First-principles data

We ran TM on ordered Mo0.75W0.25S3 in P4, #75 (remark: doubtful: it includes the strain energy of another functional's geometry) and found that its formation energy is -0.34 eV per atom.

We ran SevenNet-0 (machine-learned potential) on In2HfN2 in R-3m, #166 (remark: doubtful: it includes the strain energy of another functional's geometry) and found that its formation energy is -0.55 eV per atom.

We ran r2SCAN+D4 on spinel ZnIn2O4 in Fd-3m, #227 and found that its formation energy is -1.80 eV per atom.

We ran HSE on NaInTe2 in P-3m1, #164 (remark: doubtful: it includes the strain energy of another functional's geometry) and found that its formation energy is -0.65 eV per atom.